Calculated properties

compound & system & method & remark & N 1s binding energy (referenced to the vacuum level of the adsorbate-free surface, calibrated to one measured line) [eV] \\
\hline
clean (-111) face of HfO2 in the monoclinic phase & N atom (in C4H12HfN2; bonded to 2 C and Hf, and to Hf of the surface) of the adsorbed product of the step Hf(NMe2)3* → Hf(NMe2)2* + NMe2* (earlier: Hf(NMe2)4 dissociates at its bond to NMe2), 0.76 nm⁻² coverage & HSE06 ΔSCF on r2SCAN+rVV10 geometries & its lab check passed, but had no case like this; the product may have lower forms & 403.30 \\